According to HSE06, substitutional fluorine on the selenium site in cubic iron diselenide (Pa-3) has a transition level above valence band (+1/0) of 0.61 eV and a transition level below conduction band (+1/0) of 0.97 eV. According to r2SCAN with spin–orbit coupling, electrons in Pb5Zr4TiO15 (Cm) has a highest power factor over relaxation time (300 K) of 5.7 ×10¹⁰ W/(m K² s), a highest power factor over relaxation time (600 K) of 13 ×10¹⁰ W/(m K² s) and a highest power factor over relaxation time (900 K) of 17 ×10¹⁰ W/(m K² s). At the r²SCAN level, rhombohedral magnesium aluminum oxide (MgAl10O16) (R3m) (remark: signs depend on the cell's orientation) shows an electrons' part of the Pockels coefficient (r51) of 0.03 pm/V, an electrons' part of the Pockels coefficient (r33) of 0.02 pm/V, an electrons' part of the Pockels coefficient (r22) of 0.05 pm/V and an electrons' part of the Pockels coefficient (r13) of 0.03 pm/V. According to r²SCAN, trigonal lithium barium phosphate (P31c) (at T = 300 K) has a heat capacity weighted anharmonic linewidth percent of frequency of 6.5. At the r²SCAN level, cubic iridium aluminum boride (Ir6Al2B) (Fm-3m) shows a field gradient Vzz (Ir) of -14.1 ×10²¹ V/m², a field gradient's asymmetry (Ir) of 0.00, a quadrupole coupling size (Ir) of 279 MHz and a highest NQR line (Ir) of 140 MHz. At the r2SCAN with spin–orbit coupling level, orthorhombic intermetallic Mn2Pd3Pt (Cmmm) shows a magnetic anisotropy constant of 0.79 MJ/m³ and a magnetic anisotropy energy of 0.22 meV per magnetic atom. According to HSE06 with spin–orbit coupling, the interface of AlAs with In0.3125Al0.5Ga0.1875P, coherently strained to (001)-oriented GaAs has an electron barrier from the first layer into the second of 0.007 eV. At the r2SCAN with spin–orbit coupling level, free holes in delta-Sb2Te (remark: The undoped crystal's own electrons and holes change the coefficient by 10 μV/K or more up to 10¹⁹ per cm³ at 300 K, up to 10²⁰ at 600 K and up to 10²⁰ at 900 K, and the second set's often at heavier doping and lower temperature too. Those values, of which some even have their sign reversed, hang on the gap, and on giving electrons and holes the same relaxation time. r2SCAN can close a real gap) shows a Seebeck coefficient at 900 K (doping 1e+18 per cm³) of -16 μV/K, a Seebeck coefficient at 900 K (doping 1e+19 per cm³) of -8 μV/K and a Seebeck coefficient at 900 K (doping 1e+21 per cm³) of 62 μV/K.